[GGA-PBEsol] intermetallic Pt2Ag3, (110) film, ~9 Å slab cut parallel to the {210} planes of the cubic parent structure: unit-cell parameter a = 3.995 Å, lattice parameter b = 8.922 Å, mean nearest-neighbour (NN) spacing = 2.702 Å, vertical height h between the lowest and highest atoms = 7.769 Å
[r²SCAN] Sr3Zn2Al7 (space group C2/m), neutral Al vacancy (7-fold site), 36-atom cell, from the pure elements: E_form = 1.31 eV